First-principles data

When layered hexagonal (held flat) AlN with Ga on 4.17% of the cation sites and Y on 4.17% of the cation sites (stress-free, one quasi-random Al44Ga2Y2N48 cell) is calculated with r2SCAN+rVV10, the effective coordination number of N is 4.5 and the mean bond length of N is 1.957 Å.

When (Be, Ti) co-doped layered hexagonal AlN with 12.5% Be and 12.5% Ti on the cation sites, layers held flat (stress-free, one quasi-random Al36Be6Ti6N48 cell) is calculated with r2SCAN+rVV10, the effective coordination number of N is 4.5 and the mean bond length of N is 1.930 Å.

We ran r2SCAN+rVV10 on zinc blende AlN with Li on 12.5% of the cation sites and Hf on 25% of the cation sites (stress-free, one quasi-random Al30Hf12Li6N48 cell) and found that its effective coordination number of N is 3.8 and its mean bond length of N is 1.946 Å.

We ran r2SCAN+rVV10 on (Si, C)-codoped rock-salt AlN with 4.17% of the cations replaced by Si and 4.17% of the anions by C (stress-free, one quasi-random Al46Si2C2N46 cell) and found that its effective coordination number of N is 6.0 and its mean bond length of N is 2.018 Å.

We ran r2SCAN+rVV10 on Al0.75Sc0.25N in the zinc blende structure with beryllium occupying 2.08% of the cation sites and oxygen 2.08% of the anion sites (stress-free, one quasi-random Al35Sc12BeN47O cell) and found that its effective coordination number of N is 3.8, its mean bond length of N is 1.927 Å, its effective coordination number of O is 2.7 and its mean bond length of O is 1.861 Å.

We ran r2SCAN+rVV10 on (Li, Hf) co-doped layered hexagonal AlN with 2.08% Li and 4.17% Hf on the cation sites, layers held flat (stress-free, one quasi-random Al45Hf2LiN48 cell) and found that its effective coordination number of N is 4.6 and its mean bond length of N is 1.953 Å.

When rock salt GaN with Li on 12.5% of the cation sites and Hf on 25% of the cation sites (stress-free, one quasi-random Ga30Hf12Li6N48 cell) is calculated with r2SCAN+rVV10, the effective coordination number of N is 5.0 and the mean bond length of N is 2.109 Å.

When rs-AlN with 25 cation% Be and 25 cation% Sn (stress-free, one quasi-random Al24Be12Sn12N48 cell) is calculated with r2SCAN+rVV10, the effective coordination number of N is 4.2 and the mean bond length of N is 1.956 Å.

We ran r2SCAN+rVV10 on layered hexagonal (held flat) AlN with Sr on 8.33% of the cation sites and Si on 8.33% of the cation sites (stress-free, one quasi-random Al40Sr4Si4N48 cell) and found that its effective coordination number of N is 4.1 and its mean bond length of N is 1.942 Å.

When rs-AlN with 12.5 cation% Li and 12.5 cation% Ta (stress-free, one quasi-random Al36Li6Ta6N48 cell) is calculated with r2SCAN+rVV10, the effective coordination number of N is 5.7 and the mean bond length of N is 2.044 Å.

We ran r2SCAN+rVV10 on (Mg, Zr) co-doped layered hexagonal AlN with 8.33% Mg and 8.33% Zr on the cation sites, layers held flat (clamped to the wurtzite phase's (0001) plane at 0% biaxial strain, one quasi-random Al40Mg4Zr4N48 cell) and found that its effective coordination number of N is 3.5 and its mean bond length of N is 1.856 Å.

When (Ca, Si) co-doped layered hexagonal AlN with 16.7% Ca and 16.7% Si on the cation sites, layers held flat (clamped to the wurtzite phase's (0001) plane at +3% biaxial strain, one quasi-random Al32Ca8Si8N48 cell) is calculated with r2SCAN+rVV10, the effective coordination number of N is 3.4 and the mean bond length of N is 1.879 Å.